formula; space group; theory; remark; result; experiment
ordered CuI0.25Br0.75; P-43m; GGA-PBEsol; doubtful: differences from other cells or methods may come from unequal k-meshes, smearings or other settings; "average high-frequency dielectric constant 8.191; directionally averaged long-wavelength refractive index 2.862"; -
CaCN2; C2/m; GGA-PBEsol; -; "average high-frequency dielectric constant 3.450; directionally averaged long-wavelength refractive index 1.857"; -
ordered AlAs0.75P0.25; P-43m; GGA-PBE; -; "average high-frequency dielectric constant 9.161; directionally averaged long-wavelength refractive index 3.027; birefringence Δn (n_e − n_o) 0.000"; -
Na6SO5; P3; GGA-PBEsol; -; "average high-frequency dielectric constant 2.838; directionally averaged long-wavelength refractive index 1.685"; -
HfSi2N4; Pm; GGA-PBEsol; -; average high-frequency dielectric constant 5.426; -
ordered BeTe0.5Se0.5; P-4m2; PBE+D3(BJ); -; "average high-frequency dielectric constant 6.878; directionally averaged long-wavelength refractive index 2.623"; -
wolframite InTaO4; P2/c; GGA-PBEsol; -; "average high-frequency dielectric constant 4.957; directionally averaged long-wavelength refractive index 2.226"; -
Ti2Sc2O7; C2/m; GGA-PBEsol; -; "average high-frequency dielectric constant 4.673; directionally averaged long-wavelength refractive index 2.162"; -
MgZnTe2; P-4m2; GGA-PBE; -; average high-frequency dielectric constant 7.072; -
ordered Hf0.5Ti0.5O2; P2/c; GGA-PBEsol; -; "average high-frequency dielectric constant 5.257; directionally averaged long-wavelength refractive index 2.293"; Hf0.5Ti0.5O2 (orthorhombic, Pbcn): refractive index = 2.2 (film, at 550 nm, annealed, XPS Hf:Ti 0.38:0.62)
ordered Na0.5Li0.5NbO3; C2/c; r²SCAN; -; "average high-frequency dielectric constant 3.706; directionally averaged long-wavelength refractive index 1.925"; -
vacancy-ordered double perovskite SnRb2Cl6; Fm-3m; GGA-PBE; -; "average high-frequency dielectric constant 2.722; directionally averaged long-wavelength refractive index 1.650; birefringence Δn (n_e − n_o) 0.000"; refractive index = 1.658 (at 589 nm)
SnGe2N4; P21/m; GGA-PBEsol; doubtful; average high-frequency dielectric constant 5.731; -
TiSiO4; F-43m; GGA-PBEsol; -; average high-frequency dielectric constant 2.597; -
GaAl6BP8; F-43m; GGA-PBEsol; doubtful; "average high-frequency dielectric constant 9.200; directionally averaged long-wavelength refractive index 3.033"; -
ordered Sc0.6Al0.2In0.2N; Imm2; GGA-PBEsol; doubtful; "average high-frequency dielectric constant 9.007; directionally averaged long-wavelength refractive index 3.001"; -
ordered Hf0.75Zr0.25O2; I-42m; GGA-PBE; -; "average high-frequency dielectric constant 5.140; directionally averaged long-wavelength refractive index 2.267; birefringence Δn (n_e − n_o) -0.129"; -
PtCs2Cl5F; I4mm; r²SCAN; -; "average high-frequency dielectric constant 2.841; directionally averaged long-wavelength refractive index 1.686; birefringence Δn (n_e − n_o) -0.071"; -
ZrGeSi4N8; F-43m; GGA-PBEsol; -; "average high-frequency dielectric constant 6.647; directionally averaged long-wavelength refractive index 2.578; birefringence Δn (n_e − n_o) 0.000"; -
B1 AlN; -; GGA-PBEsol; -; "average high-frequency dielectric constant 5.154; directionally averaged long-wavelength refractive index 2.270; birefringence Δn (n_e − n_o) 0.000"; AlN (P63mc): electronic permittivity = 4.6, refractive index = 2.043 (extrapolated to infinite wavelength)
Ca2BrCl3; Pm; GGA-PBEsol; -; "average high-frequency dielectric constant 3.000; directionally averaged long-wavelength refractive index 1.732"; -
AlInN2; Cm; GGA-PBE; doubtful; "average high-frequency dielectric constant 6.294; directionally averaged long-wavelength refractive index 2.509"; -
willemite-II Si3N4; I-43d; GGA-PBE; -; "average high-frequency dielectric constant 4.696; directionally averaged long-wavelength refractive index 2.167; birefringence Δn (n_e − n_o) 0.000"; Si3N4 (amorphous): electronic permittivity = 4.2, refractive index = 2 (transparent range)
M'-type TaYO4; -; GGA-PBEsol; -; "average high-frequency dielectric constant 4.723; directionally averaged long-wavelength refractive index 2.173"; -
RbCsTeSe4; Cm; GGA-PBEsol; doubtful; "average high-frequency dielectric constant 8.450; directionally averaged long-wavelength refractive index 2.907"; -
GaIn2Sc3N6; C2/m; r²SCAN; -; "average high-frequency dielectric constant 8.091; directionally averaged long-wavelength refractive index 2.844"; -
ordered Mg0.25Zn0.5Cd0.25O; Pm; GGA-PBEsol; doubtful; "average high-frequency dielectric constant 5.814; directionally averaged long-wavelength refractive index 2.411"; -
ordered AlP0.5As0.5; Pmn2_1; GGA-PBEsol; doubtful; average high-frequency dielectric constant 8.942; -
Ba4S3O; Pm-3m; GGA-PBEsol; -; "average high-frequency dielectric constant 4.973; directionally averaged long-wavelength refractive index 2.230; birefringence Δn (n_e − n_o) 0.000"; -
Th2O2SeS; P4mm; GGA-PBEsol; doubtful; "average high-frequency dielectric constant 8.089; directionally averaged long-wavelength refractive index 2.844"; -
ordered Sr0.5Ca0.5TiO3; I-42m; GGA-PBEsol; -; "average high-frequency dielectric constant 6.359; directionally averaged long-wavelength refractive index 2.522; birefringence Δn (n_e − n_o) 0.012"; -
AlScO3; R-3c; GGA-PBE; -; "average high-frequency dielectric constant 4.590; directionally averaged long-wavelength refractive index 2.142; birefringence Δn (n_e − n_o) -0.089"; -